First-principles data

Task: estimate the DFT-PBEsol result for the (100) orthorhombic BaInSb surface (space group Pnma, orthorhombic) (8.2 Å slab).
Answer: E_surf 0.69 J/m^2

Task: estimate the BEEF-vdW result for orthorhombic LaNi2AsN (space group Cmcm, orthorhombic).
Answer: average DOS within approximately ±0.4 eV of the Fermi level 0.701 states/eV per atom

Q: What does DFT-r2SCAN give for zinc replacing mercury (Zn(Hg)) (site 3 of 3) in monoclinic Hg3SSe2 (space group Cc, monoclinic) (1 out of 18)?
A: The calculated energy of the lowest unoccupied state relative to the highest occupied state is 0.000 eV.

Q: What does DFT-r2SCAN give for the (101) surface of Mg5IrPd4 (space group P4/mmm) (9.3 Å film)?
A: The calculated energy gap is 0.00 eV.

Task: estimate the SevenNet-l3i5 (machine-learned potential) result for orthorhombic BaSrPt2Sn6 (space group Amm2, orthorhombic).
Answer: bulk modulus K 66 GPa

Task: estimate the PBEsol+SOC result for MoMn2Al (space group Fm-3m) (remark: doubtful).
Answer: calculated energy gap 0.00 eV

Task: estimate the DFT-r2SCAN result for a neutral nickel-on-aluminum antisite defect (Ni(Al)) (next to 6 Al, 2 Cu, 2 Ni and 4 Pt) in orthorhombic Pt2Ni3CuAl6 (space group Amm2, orthorhombic) (24-atom simulation cell, with respect to the elemental phases).
Answer: formation energy 0.92 eV

Task: estimate the DFT-PBEsol result for tetragonal YRh2Sn (space group P4/mmm, tetragonal).
Answer: average DOS within approximately ±0.4 eV of the Fermi level 0.594 states/eV per atom